Computed values

When LiBr3 (R-3m) is calculated with HSE06, the calculated Eg is 2.18 eV.